According to hybrid DFT (HSE06), a Si atom (bonded to 4 O at 1.58 to 1.65 Å; 3.3 Å from the defect's centre; 0.7 Å into the amorphous SiO2 from the interface) at interstitial H (charge -1; 0.5 Å into the amorphous SiO2 from the interface) in a stack of amorphous Hf0.5Zr0.5O2 on amorphous SiO2 (remark: one small model of the interface; includes a wider rearrangement of the stack) has a ground-state IAO charge of Si of 1.76 e.

At the PBEsol on HSE06 geometries level, the (Ti_Zr + Oᵢ) complex in monoclinic zirconium(IV) oxide (charge +1, spin 1/2, about C1 symmetry, nucleus: O with 2 Zr at 2.06 to 2.08 Å and 1 Ti at 2.10 Å, 3.2 Å from the atom with the most spin) (remark: the sign means little, as η is near 1) shows a ¹⁷O CQ of -1.55 MHz.

At the HSE06 on r2SCAN geometries level, a Zn atom (bonded to 4 O at 1.96 to 2.02 Å) in amorphous Ga-Zn-O with Ga:Zn = 1:5 (defect-free, quenched sample 7) (remark: such values missed their lab check; a learned potential made the glass) shows a ⁶⁷Zn quadrupole coupling constant (C_Q) of 28.6 MHz.

At the DFT (r2SCAN) level, an O atom (bonded to 4 In; 2.77 Å from the defect) (the higher in shift of 2 such) at an O vacancy holding two H (charge +2; as one H on metal and a hydroxyl; the missing O was bonded to 3 In and 1 Ga; nearest metals In at 2.1 Å, Ga at 2.2 Å, In at 2.2 Å, In at 2.5 Å and In at 3.4 Å) in amorphous In-Ga-O with In:Ga = 3:1 (remark: not checked against measurements; a learned potential made the glass; without the cell's charged background, about 0.2 eV higher per unit of positive charge; with the core hole its sign may differ) shows an O 1s XPS binding energy shift (initial-state approximation) referenced to the mean of all O sites in the defect-free film of 0.35 eV and an initial-state O 1s core-level binding energy shift relative to the same atom in the defect-free structure of 0.08 eV.

According to rev-vdW-DF2, HCO on Si-terminated Mo₅Si₃(110) has a q_ads (Bader) of -1.29 e, a change in work function due to adsorption of one adsorbate per 1.01 nm² of 0.04 eV and a highest harmonic vibrational frequency of the adsorbate of 2964 cm⁻¹.

At the r2SCAN ΔSCF on r2SCAN+rVV10 geometries level, a C atom (in C5H7O2; bonded to O and 2 C; one of 2 alike) of reacted acetylacetone (enol) (split into C5H7O2 (on Y) and H (on O)) on fluorinated bixbyite Y₂O₃(111) with a bridging fluorine density of 3.1 × 10¹⁴ cm⁻² (coverage 0.52 per nm²) (remark: not checked against measurements; other products may be lower) shows an initial-state part of the C 1s shift (relative to C bonded to O and 2 C in gaseous Hacac, C-O 1.25 Å, C-C 1.43 to 1.50 Å) of 0.20 eV.

At the rev-vdW-DF2 + harmonic transition-state theory level, inward diffusion of F at the Ni-terminated δ-Ni2Si(100) surface (axes b < a < c, 1.9 F atoms/nm², from its most stable site on the surface to that up to 2.15 Å deep) (remark: not checked against measurements; rough, as the saddle is mainly a motion of other atoms; the saddle leads to a state with a displaced host atom) shows a common logarithm of the first-order rate constant (s⁻¹) at 200 °C of -27.1, a common logarithm of the first-order rate constant (s⁻¹) at 300 °C of -20.2 and a common logarithm of the first-order rate constant (s⁻¹) at 400 °C of -15.4.

At the LAK on r2SCAN geometries level, an O atom (bonded to 3 In and 1 Ga; 3.40 Å from the defect) at interstitial H (charge +1; as a hydroxyl; nearest metals Ga at 2.4 Å, Ga at 2.6 Å, Ga at 2.6 Å, In at 2.6 Å and In at 2.9 Å) in amorphous In-Ga-Zn oxide (In:Ga:Zn = 3:2:1) (remark: such values missed their lab check; a learned potential made the glass) shows a C_Q(¹⁷O) of 2.09 MHz.

At the r2SCAN+rVV10 level, the reaction Cl* + H* → HCl (ligand's removal by adsorbed hydrogen; following HCl → Cl* + H*) on Ta(110) surface, no adsorbates or surface termination groups (1.23 nm² cell) (remark: not checked against measurements) shows a reaction energy to the separated products of 3.97 eV.

According to LAK on r2SCAN geometries, a Zn atom (bonded to 4 O; 3.08 Å from the defect) at an O vacancy with one H 4.0 Å away (charge +1; as H on metal; the missing O was bonded to 3 Ga; the metals nearest to the vacant site are Ga at 1.7 Å, Ga at 2.1 Å, Ga at 2.4 Å, Ga at 3.0 Å and Ga at 3.4 Å) in amorphous Ga-Zn-O with Ga:Zn = 5:1 (remark: such values missed their lab check; a learned potential made the glass; includes a lasting rearrangement of the glass) has a ⁶⁷Zn quadrupole coupling constant (C_Q) of -13.3 MHz.

At the DFT-PBEsol level, nickel (space group Fm3̄m, No. 225) (in tension along [100], other stresses relaxed) shows a stiffness of the softest long-wavelength acoustic mode at a tensile strain of 12.5% of 7.9 GPa.

According to dielectric-dependent r2SCAN hybrid on r2SCAN geometries, O_As substitutional defect at a 30° Shockley partial with As core in boron monoarsenide (space group F4̄3m, No. 216) (Burgers vector 1/6⟨112⟩, line along ⟨110⟩, glide plane (111), core structure: glide set, with its core atoms paired along the line, one defect per 13.5 Å of line) (remark: the same calculation in r2SCAN missed its lab check in Si; includes the potential of a charged line, which depends on the cell; an electronic state is unsure) has a dislocation binding energy with the Fermi level at the middle of the band gap, positive if attractive, defect charge 0 in the bulk and -1 at the dislocation core of 2.71 eV.